Computed values

compound & symmetry & system & functional & remark & result \\
\hline
cubic Be$_{4}$NiSi & F-43m & - & DFT (PBE) & doubtful & density of states within about 0.4 eV of the Fermi level 0.260 states/eV per atom \\
rhombohedral GeSb$_{2}$Se$_{4}$ & R3m & - & r2SCAN meta-GGA & doubtful: it includes the strain energy of another functional's geometry & energy of formation -0.22 eV/atom \\
cubic NaCu$_{2}$ & Fd-3m & zirconium-on-sodium substitution (Zr$_{\mathrm{Na}}$), site fraction 1/8 & r2SCAN meta-GGA & - & density of states within about 0.4 eV of the Fermi level 0.362 states/eV per atom \\
orthorhombic TaW & Cmme & (110) face, film 6.6 angstroms in thickness & DFT (PBEsol) & - & work function 4.08 eV \\